| compound | space group | functional | lowest optical phonon at the zone centre (negative if imaginary) [cm⁻¹] |
|---|---|---|---|
| TiIrPt | P63/mmc | MACE-MPA-0 (machine-learned potential) | 75.47 |